Computed values

formula; space group; system; functional; configurational energy (P2 ordering taken as zero) [meV atom⁻¹]
HfGe3O8; P-1; P-1 order with 46% unlike pairs; DFT-r2SCAN; -0.652